Simulation summary

| Formula | Symmetry | Case | Theory | Remark | Result |
|---|---|---|---|---|---|
| Fe$_{5}$Co$_{7}$ | No. 156 | - | DFT (r2SCAN) | - | a 2.483 Å; c 25.43 Å |
| SrIn6Ga2 | P4/mmm | Zn substituting for Ga, 1 in 8 | r²SCAN+SOC | doubtful: it includes the strain energy of another functional's geometry | substitutional energy 0.0 eV |
| D019 titanium trialuminide | - | neutral He$_{\mathrm{i}}$, 48-atom supercell, Al-rich conditions | DFT-LDA | doubtful: it includes the strain energy of another functional's geometry | defect formation energy 2.7 eV |
| MoAl | No. 227 | (001) slab, 4.6 Å thick film | DFT (r2SCAN) | - | DOS within ~0.2 eV of E$_{F}$ 0.929 states/eV per atom |
| AuBiOS | No. 67 | N$_{\mathrm{O}}$, N doping level: 25% | DFT (PBEsol) | - | DOS within ~0.4 eV of E$_{F}$ 0.248 states/eV per atom |
| Ru$_{3}$FeGa$_{2}$ | No. 123 | - | PBEsol+DMFT | - | largest long-lived d-shell local moment in the paramagnetic state 2.459 μB; largest equal-time local magnetic moment of any d shell 2.733 μB |
| BaPo (barium polonide) | No. 225 | - | DFT (PBEsol) | - | bulk modulus B 29 GPa |
| Ta2Sn3Se10 | P-1 | Bi substituting for Sn (site 1 of 2), 1 in 6 | DFT-LDA | - | DOS within ~0.4 eV of E$_{F}$ 0.294 states/eV per atom |
| La₃ZnAlS₇ | P6₃, hexagonal | point defect Ca_La, 1/12 substitution | DFT (r2SCAN) | - | a 10.27 Å; c 6.102 Å; average of the 10 shortest interatomic distances from the doping site 3.145 Å; per-atom volume change ΔV/V$_{0}$ -0.542 % |
| ordered Cd$_{0.4}$Zn$_{0.6}$O | No. 166 | Mn$_{\mathrm{Zn}}$ (site 1 of 2), 1/12 substitution | hybrid DFT (HSE06) | - | total magnetic moment per cell 5 μB; maximum spin magnetic moment on a single atom 4.453 μB |
| RuRhCoAl | No. 156 | neutral N$_{\mathrm{i}}$, pure-element reservoirs, 36-atom supercell | PET-OMat-S (machine-learned potential) | - | defect formation energy -0.1 eV |
| Na$_{2}$NiPbO$_{4}$ | No. 10 | neutral H$_{\mathrm{i}}$, supercell of 32 atoms | PBEsol+DMFT | - | largest long-lived d-shell local moment in the paramagnetic state 1.886 μB; largest equal-time local magnetic moment of any d shell 1.920 μB |